Q: What does PET-OMat-S (machine-learned potential) give for VCo3Ni2 (C2/m)?
A: The mean atomic volume is 11 Å3/atom.

Q: What does OFR2 give for tetragonal Sr2AlBiO6 (I4/m)?
A: The mean atomic volume is 13 Å3/atom.

Task: estimate the GGA-PBEsol result for orthorhombic Na4AuH3 (Fmmm).
Answer: mean atomic volume 18 Å3/atom

Task: estimate the r2SCAN+D3(BJ)-ATM result for monoclinic CaPdGa (P21/c) (+3% equibiaxial strain in (100)).
Answer: mean atomic volume 21 Å3/atom